DFT results

| Formula | Case | Functional | Remark | Result |
|---|---|---|---|---|
| reaction Ru(Me-amd)2(CO)2* → Ru(Me-amd)2(CO)* + CO* on Al-terminated RuAl(100) precovered with 14.9 Al per nm² | 1.61 nm² cell, Me-amd: N,N'-dimethylacetamidinate | harmonic transition-state theory on rev-vdW-DF2 | this method missed its lab check on clean surfaces' barriers; the saddle has no imaginary mode on a rigid slab; the surface itself rearranges; the layer is metastable; an earlier saddle may be higher; may be too fast, as any rise to the separated fragments isn't counted | base-10 logarithm of the reactive sticking coefficient at 300 °C 0.0 |
| CH3OH* → CH3O* + H* on Mo(110) precovered with 6.2 I/nm² | slab area 1.12 × 10⁻¹⁴ cm² per cell | harmonic transition-state theory on rev-vdW-DF2 | this method missed its lab check on clean surfaces' barriers; any barrier to entering the layer is left out | log10(sr) at 300 °C, with sr the reactive sticking coefficient without blocking by the layer -1.2 |
| reaction CO2* → CO* + O* on Ir(211) precovered with 7.3 CO per nm² | slab area 1.09 × 10⁻¹⁴ cm² per cell | harmonic transition-state theory on rev-vdW-DF2 | this method missed its lab check on clean surfaces' barriers; the layer has a lower arrangement that the search missed; the barrier may be too high, as the path starts above the reactants' lowest state; counts from the reactant's rearranged layer | log10(sr) at 300 °C, with sr the reactive sticking coefficient without blocking by the layer -7.9 |
| reaction HCOOH* → COOH* + H* on Ru(0001) precovered with 1.3 DMPD per nm² | 1.59 nm² cell, dmpd: 2,4-dimethylpentadienyl | harmonic transition-state theory on rev-vdW-DF2 | this method missed its lab check on clean surfaces' barriers; the saddle has no imaginary mode on a rigid slab; any barrier to entering the layer is left out | log10(sr) at 300 °C, with sr the reactive sticking coefficient without blocking by the layer -0.2 |
| reaction SiH2I2* → SiHI2* + H* on Si-terminated TaSi2(10-12) precovered with 7.9 CH3 per nm² | slab area 1.53 × 10⁻¹⁴ cm² per cell | harmonic transition-state theory on r2SCAN+rVV10//rev-vdW-DF2 | the same calculation in rev-vdW-DF2 missed its lab check on clean surfaces' barriers; the layer has a lower arrangement that the search missed; the surface itself rearranges; the saddle is mainly another motion than the bond's breaking | log10(sr) at 300 °C, with sr the reactive sticking coefficient without blocking by the layer -4.7 |
| reaction Ti(CH3CH(CH3)O)4* → Ti(CH3CH(CH3)O)3(CH3C(CH3)O)* + H* on Si-terminated C54-TiSi2(111) precovered with 7.7 Cl per nm² | slab area 1.82 × 10⁻¹⁴ cm² per cell | harmonic transition-state theory on optB88-vdW//rev-vdW-DF2 | the same calculation in rev-vdW-DF2 missed its lab check on clean surfaces' barriers; the surface itself rearranges; the layer rearranges into a higher form than its reference, and a lower one may exist; may include a further rebuilding of the surface; any barrier to entering the layer is left out; may be too fast, as any rise to the separated fragments isn't counted | log10(sr) at 300 °C, with sr the reactive sticking coefficient without blocking by the layer -10.2 |
| HCOOH(ad) → COOH(ad) + H(ad) on Cp/Rh(111) (Cp precoverage 1.9 × 10¹⁴ cm⁻²) | slab area 1.57 × 10⁻¹⁴ cm² per cell | harmonic transition-state theory on optB88-vdW//rev-vdW-DF2 | the same calculation in rev-vdW-DF2 missed its lab check on clean surfaces' barriers; any barrier to entering the layer is left out | log10(sr) at 300 °C, with sr the reactive sticking coefficient without blocking by the layer -1.3 |
| Al(C2H5)2I* → Al(C2H5)2* + I* step on the Al-terminated γ-TiAl(110) slab | - | harmonic transition-state theory on RPBE//rev-vdW-DF2 | no saddle was found on the path; a reactant or product has no intact minimum; further bonds break past the saddle | base-10 logarithm of the reactive sticking coefficient at 300 °C -2.4 |
| dissociation of adsorbed SiH2I2 into adsorbed SiHI2 and H on Cl-covered, Si-terminated tetragonal MoSi2(112) (8.1 Cl nm⁻²) | slab area 1.24 × 10⁻¹⁴ cm² per cell | harmonic transition-state theory on RPBE//rev-vdW-DF2 | the layer has a lower arrangement that the search missed; the surface itself rearranges; the layer rearranges into a higher form than its reference, and a lower one may exist; may include a further rebuilding of the surface | log10(sr) at 300 °C, with sr the reactive sticking coefficient without blocking by the layer -34.2 |
| reaction Cu(hfac)2* → Cu(hfac)* + hfac* on Al-terminated θ-CuAl2(001) precovered with 1.6 CH3CH(CH2)CH3 per nm² | 1.83 nm² cell, hfac: hexafluoroacetylacetonate | harmonic transition-state theory on optB88-vdW//rev-vdW-DF2 | the same calculation in rev-vdW-DF2 missed its lab check on clean surfaces' barriers; the layer has a lower arrangement that the search missed; the saddle has no imaginary mode on a rigid slab; the surface itself rearranges; may be too fast, as any rise to the separated fragments isn't counted | log10(sr) at 300 °C, with sr the reactive sticking coefficient without blocking by the layer 0.0 |
| dissociation of NiCl2* into NiCl* and Cl* on the Si-terminated NiSi2(111) surface precovered with 15.6 Si atoms/nm² | slab area 1.15 × 10⁻¹⁴ cm² per cell | harmonic transition-state theory on r2SCAN+rVV10//rev-vdW-DF2 | the same calculation in rev-vdW-DF2 missed its lab check on clean surfaces' barriers | base-10 logarithm of the reactive sticking coefficient at 300 °C 0.0 |
| dissociation of adsorbed AlCl3 into AlCl2* and Cl* on the Al/Rh-terminated (110) surface of RhAl at a Cl precoverage of 5.9 nm⁻² | slab area 1.01 × 10⁻¹⁴ cm² per cell | harmonic transition-state theory on rev-vdW-DF2 | this method missed its lab check on clean surfaces' barriers; the saddle has no imaginary mode on a rigid slab; the layer rearranges into a higher form than its reference, and a lower one may exist; any barrier to entering the layer is left out; may be too fast, as any rise to the separated fragments isn't counted | log10(sr) at 300 °C, with sr the reactive sticking coefficient without blocking by the layer -0.2 |
| SiH2Cl2* → SiHCl2* + H* on Si-terminated IrSi(011) (b < a < c) with 10.2 F nm⁻² preadsorbed | slab area 1.57 × 10⁻¹⁴ cm² per cell | harmonic transition-state theory on optB88-vdW//rev-vdW-DF2 | the same calculation in rev-vdW-DF2 missed its lab check on clean surfaces' barriers; the layer has a lower arrangement that the search missed; the surface itself rearranges; counts from the reactant's rearranged layer; the search may have missed a lower arrangement of the layer; may include a further rebuilding of the surface | log10(sr) at 300 °C, with sr the reactive sticking coefficient without blocking by the layer -7.6 |
| adsorbed Al(C2H5)3 splitting into adsorbed Al(C2H5)2 and adsorbed C2H5 on the Al-terminated (110) facet of Al3Ti, precovered with 5.0 C2H5 nm⁻² | slab area 1.4 × 10⁻¹⁴ cm² per cell | harmonic transition-state theory on RPBE//rev-vdW-DF2 | the layer rearranges into a higher form than its reference, and a lower one may exist; may be too fast, as any rise to the separated fragments isn't counted; further bonds break past the saddle | log10(sr) at 300 °C, with sr the reactive sticking coefficient without blocking by the layer -42.0 |
| elementary step RuF5* → RuF4* + F* on RuSi(110) (CsCl structure, Ru/Si termination) precovered with 4.1 I nm⁻² | slab area 0.97 × 10⁻¹⁴ cm² per cell | harmonic transition-state theory on RPBE//rev-vdW-DF2 | the layer rearranges into a higher form than its reference, and a lower one may exist; no saddle, as the path falls straight to the products; may be too fast, as any rise to the separated fragments isn't counted | log10(sr) at 300 °C, with sr the reactive sticking coefficient without blocking by the layer 0.0 |
| the reaction Pt(CH3)2(CO)2* → Pt(CH3)(CO)2* + CH3* on Si-terminated PtSi(011) (axes b < a < c) precovered with 17.7 Pt per nm² | 1.58 nm² cell | harmonic transition-state theory on r2SCAN+rVV10//rev-vdW-DF2 | the same calculation in rev-vdW-DF2 missed its lab check on clean surfaces' barriers; may be too fast, as any rise to the separated fragments isn't counted | base-10 logarithm of the reactive sticking coefficient at 300 °C 0.0 |